compound & system & method & remark & quadrupole coupling C_Q of ¹⁷O [MHz] & field-gradient asymmetry η \\
\hline
amorphous InGaZnO4 of low density (5.53 g/cm³) & O atom (bonded to 2 In, 1 Ga and 1 Zn; 2.86 Å from the defect) at an O vacancy holding one H (charge +1; as H on metal; the missing O was bonded to 1 In, 1 Ga and 1 Zn; nearest metals Zn at 1.9 Å, In at 2.1 Å, Ga at 2.7 Å, Zn at 3.4 Å and Zn at 3.4 Å) & r²SCAN & such values missed their lab check; a learned potential made the glass; includes a lasting rearrangement of the glass & -2.43 & 0.86 \\